- Ag4TiY (space group Cmmm): HSE12s (remark: doubtful: the cells may be in different spin or electronic states, so their differences needn't come from the stated change) electronic density of states near the Fermi level (within about 0.2 eV) 0.324 states/eV per atom, spin polarization near the Fermi level -5.39 %, highest spin magnetic moment among all atomic sites 1.151 μ_B
- GaZrSc2C (space group P4/mmm): DFT-PBEsol electronic density of states near the Fermi level (within about 0.2 eV) 0.393 states/eV per atom, Hill shear modulus 94.69 GPa, E_VRH 225.4 GPa, C11 265.8 GPa, C12 40.06 GPa, C13 42.42 GPa
- Cu2Ba (space group Fd-3m): DFT-PBEsol electronic density of states near the Fermi level (within about 0.2 eV) 0.368 states/eV per atom, Hill shear modulus 17.47 GPa, E_VRH 47.25 GPa, C11 78.25 GPa, C12 40.89 GPa, C44 16.71 GPa
- PdAuCu2 (space group R3m): HISS electronic density of states near the Fermi level (within about 0.2 eV) 0.249 states/eV per atom, mean Fermi velocity ⟨vF⟩ 11.34 10⁵ m/s
- full-Heusler AlCo2Mn, (001) in-plane biaxial strain of +0.8%: DFT-HSE06 electronic density of states near the Fermi level (within about 0.2 eV) 0.401 states/eV per atom, spin polarization near the Fermi level -35.06 %, highest spin magnetic moment among all atomic sites 3.980 μ_B
- In4AuSb5 (space group I-4), on the lattice of In4GaSb5: DFT-PBEsol electronic density of states near the Fermi level (within about 0.2 eV) 0.469 states/eV per atom
- Re3Si4 (space group I4/mmm), 16 GPa: AM05 electronic density of states near the Fermi level (within about 0.2 eV) 0.367 states/eV per atom
- AuTiSi2 (space group P4/mmm): DFT-HSE06 electronic density of states near the Fermi level (within about 0.2 eV) 0.354 states/eV per atom, mean Fermi velocity ⟨vF⟩ 5.953 10⁵ m/s
- Hf3ScN4 (space group Pm-3m): OFR2 electronic density of states near the Fermi level (within about 0.2 eV) 0.266 states/eV per atom
- B8 AlAs, (0001) in-plane biaxial strain of -1.2%: optB88-vdW electronic density of states near the Fermi level (within about 0.2 eV) 0.245 states/eV per atom, mean Fermi velocity ⟨vF⟩ 5.584 10⁵ m/s, energy relative to the unstrained structure 2.218 meV atom⁻¹, mean in-plane stress (negative in compression) -1.770 GPa
- Al5N4P (space group I-4m2): r2SCAN-L electronic density of states near the Fermi level (within about 0.2 eV) 0.045 states/eV per atom
- B2 VRu (space group Pm-3m), +4.5% uniaxial strain along [111], other dimensions held: optB88-vdW electronic density of states near the Fermi level (within about 0.2 eV) 1.900 states/eV per atom, mean Fermi velocity ⟨vF⟩ 2.700 10⁵ m/s, energy relative to the unstrained structure 29.64 meV atom⁻¹, uniaxial stress σ (positive in tension) 13.80 GPa
- Al2NiTi (space group P4/mmm): TM electronic density of states near the Fermi level (within about 0.2 eV) 0.488 states/eV per atom, mean Fermi velocity ⟨vF⟩ 3.861 10⁵ m/s
- SnIn2 (space group C2/m): DFT-HSE06 (remark: doubtful: it relaxed to a cell whose proportions differ from the given one's by over 8%) electronic density of states near the Fermi level (within about 0.2 eV) 0.402 states/eV per atom
- RhB (space group I4_1md): BEEF-vdW electronic density of states near the Fermi level (within about 0.2 eV) 0.364 states/eV per atom, mean Fermi velocity ⟨vF⟩ 3.122 10⁵ m/s, direction-averaged Drude plasma frequency 3.491 eV, intraband plasma energy for polarisation parallel to the basal plane 3.247 eV, intraband plasma frequency ωp (E ∥ c) 3.933 eV, ρ0λ averaged over transport directions 18.52 10⁻¹⁶ Ω m²
- Sn2GePb5 (space group Cmm2): r2SCAN+SOC electronic density of states near the Fermi level (within about 0.2 eV) 0.151 states/eV per atom
- HfSi (space group Cmcm): DFT (LDA) electronic density of states near the Fermi level (within about 0.2 eV) 0.248 states/eV per atom, mean Fermi velocity ⟨vF⟩ 5.513 10⁵ m/s
- AlZn4Sc (space group F-43m): DFT-r2SCAN electronic density of states near the Fermi level (within about 0.2 eV) 0.444 states/eV per atom
- GaNiLu (space group P-6m2): HSEsol electronic density of states near the Fermi level (within about 0.2 eV) 0.548 states/eV per atom, mean Fermi velocity ⟨vF⟩ 5.559 10⁵ m/s
- Cu2MoTiGe4 (space group P4mm): r2SCAN-L electronic density of states near the Fermi level (within about 0.2 eV) 0.315 states/eV per atom
- Cu3AgRu2 (space group Amm2), 3 GPa: DFT-PBEsol electronic density of states near the Fermi level (within about 0.2 eV) 1.192 states/eV per atom
- Ir3PtCu4 (space group P4/mmm): DFT-PBEsol electronic density of states near the Fermi level (within about 0.2 eV) 1.365 states/eV per atom, Hill shear modulus 78.36 GPa, E_VRH 213.1 GPa, C11 392.9 GPa, C12 193.8 GPa, C13 220.7 GPa
- GaSc3O (space group Pm-3m), with the lattice vectors of Sc3AlO: DFT (LDA) electronic density of states near the Fermi level (within about 0.2 eV) 0.565 states/eV per atom
- Ti2B (space group R3m): DFT-HSE06 electronic density of states near the Fermi level (within about 0.2 eV) 0.461 states/eV per atom